| Formula | Symmetry | System | Method | Isomer shift against NpAl2 (Np) [mm/s] |
|---|---|---|---|---|
| C<sub>4</sub>H<sub>8</sub>Cl<sub>2</sub>NpO<sub>3</sub> | C2/c | neptunium-237 Mössbauer spectra | r2SCAN+rVV10 | -41 |
| CsNaNpI6 | P-31c | 237Np Mössbauer spectrum | DFT (r2SCAN) | 2 |